Q: What does r2SCAN meta-GGA give for a Ga atom (with a share of the trapped electrons; neighbours O at 1.82, 1.95 and 1.95 Å; nearest metal Zn at 2.81 Å; 1.39 Å from the defect) at an O vacancy (charge 0; the missing O was bonded to 2 In, 1 Ga and 1 Zn; nearest metals Ga at 1.4 Å, In at 2.0 Å, Zn at 2.5 Å, In at 2.7 Å and Zn at 3.2 Å) in InGaZnO4 in the amorphous phase (remark: such values missed their lab check; a learned potential made the glass)?
A: The ⁷¹Ga QCC (C_Q) is -20.4 MHz and the electric-field-gradient (EFG) asymmetry η is 0.14.